Computed values

Q: What does rev-vdW-DF2 give for the band of the symmetric Si-C stretch of CH3 bonded to Si (mixed with the symmetric Si-O stretch of O bonded to two Si; one mode per cell) at the reacting site before the step O-SiMe3* + HfCl4 → O-HfCl3* + SiMe3Cl (earlier: SiMe3(NMe2) binds at O-H and loses NMe2 as HNMe2) on α-cristobalite SiO<sub>2</sub>(101) slab bearing 4.9 single silanols (≡Si-OH) per square nanometer of surface (lateral cell size 1.6 nm²)?
A: The average length of the stretching bonds is 1.871 Å.